The (101) surface of Ir3Ge in I4/mcm was studied in r²SCAN, where its vacuum work function equals 4.98 eV. In the lab, Fe (Im-3m) shows a work function of 4.67 eV. Within r²SCAN, the (321) surface of bcc Fe in Im-3m is found to have a vacuum work function of 4.27 eV. Within r²SCAN, a (111)-oriented B₂FeMn₂ surface in Cmmm is found to have a vacuum work function of 4.61 eV. a (211)-oriented Ga₅Ti₄Zn surface in P4/m was studied in r²SCAN, where its vacuum work function equals 4.39 eV. The (010) surface of Mg6Ni in P-1 (no spin) was studied in r²SCAN, where its vacuum work function equals 3.57 eV. a (100)-oriented NiRu₆Ta₅ surface in Immm (no spin) was studied in r²SCAN, where its vacuum work function equals 4.67 eV. a (111)-oriented AlGeNi₆ surface in P4/mmm was studied in r²SCAN, where its vacuum work function equals 4.59 eV. Within r²SCAN, a (201)-oriented InPtTi₆ surface in Pm3̄ is found to have a vacuum work function of 3.89 eV. Within r²SCAN, a (101̄3)-oriented EuSiZn surface in P6₃/mmc is found to have a vacuum work function of 3.23 eV. Within r²SCAN, the (201) surface of LuNiGa in Pnma (no spin) is found to have a vacuum work function of 3.73 eV. Within r²SCAN, a (101̄0)-oriented Ga₂Sc₃Zn surface in P3̄m1 is found to have a vacuum work function of 3.60 eV. a (100)-oriented LaPd₂Ti₂ surface in C2/m was studied in r²SCAN, where its vacuum work function equals 2.76 eV. Within r²SCAN, a (100)-oriented IrMn₅ surface in Cmmm is found to have a vacuum work function of 4.18 eV. Within r²SCAN, a (104)-oriented BeOs₃Ti₄ surface in P4/mmm is found to have a vacuum work function of 4.55 eV. a (201)-oriented Hf₅N₅Sc surface in C2/m was studied in r²SCAN, where its vacuum work function equals 2.71 eV. a (100)-oriented CV₃Zr₃ surface in Fd3̄m was studied in r²SCAN, where its vacuum work function equals 3.61 eV.